* SiN(CH3)2* + H* → HN(CH3)2* + Si* on the Si-terminated IrSi(011) surface (b < a < c): rev-vdW-DF2 N–Si distance in the transition state, breaking bond 3.47 Å, N-H bond length in the transition state (forming bond) 1.60 Å, magnitude of the imaginary frequency at the transition state in the rigid-slab approximation 743 cm^-1, total net Bader charge of the adsorbed species in the TS geometry 0.20 e, zero-point energy correction to the forward activation energy -0.07 eV
* Me-amd* + SiI2* formation from SiI2N(C(CH3)(NCH3))(CH3)* on (111)-oriented, Si-terminated NiSi2, Me-amd: N,N'-dimethylacetamidinate: rev-vdW-DF2 (remark: a reactant or product has no intact minimum) N–Si distance in the transition state, breaking bond 2.95 Å, magnitude of the imaginary frequency at the transition state in the rigid-slab approximation 61 cm^-1, total net Bader charge of the adsorbed species in the TS geometry -0.73 e, zero-point energy correction to the forward activation energy -0.04 eV